DFT results

formula  system  theory  net spin moment [μ_B/atom]
MgMnGe  (001)-oriented slab, thickness ~13 Å, Al replacing the outermost Mg atoms  PBEsol  0.70